Simulation summary

compound  system  theory  remark  electron affinity [eV]
Ga4SeS3  two-dimensional structure  DFT-r2SCAN  doubtful  3.64
MoO3  two-dimensional structure, +1% uniaxial strain in its plane, at right angles to a shortest lattice vector  DFT-r2SCAN  -  6.58
Tl2O  sheet  PBE+SOC  -  3.64
CdCl2  two-dimensional structure  DFT-PBEsol  -  3.91
HfTiS2Se2  sheet, +2.4% uniaxial strain along a shortest lattice vector, other dimensions held  DFT-r2SCAN  -  5.43
GeBi2Te4  two-dimensional structure  DFT-PBE  doubtful  4.70
AlSe  two-dimensional structure, -0.75% uniaxial strain along a shortest lattice vector  DFT-PBEsol  -  3.56
PtSe2  sheet  DFT-PBEsol  -  4.34
Ge2SSe  two-dimensional structure, +1% biaxial strain in its plane  rev-vdW-DF2  -  3.53
SnZnSSe  sheet, -1% uniaxial strain in its plane, at right angles to a shortest lattice vector  DFT-HSE06  doubtful  4.48
GaInSe3  two-dimensional structure  DFT-PBE  -  5.90
InGaSSe  two-dimensional structure, +2.4% uniaxial strain in its plane, at right angles to a shortest lattice vector  PBEsol+D3(BJ)  doubtful  4.78
ZrSeTe  two-dimensional structure, +2% biaxial strain in its plane  PW91  -  4.88
InBiSb4Se6Te3  two-dimensional structure, +1.2% biaxial strain in its plane  r²SCAN+D4  doubtful  4.76
Pb2SSe  two-dimensional structure, +0.75% biaxial strain in its plane  PBE0@PBE  doubtful  2.65
ZrSe3  two-dimensional structure, +0.8% biaxial strain in its plane  DFT-PBEsol  -  4.95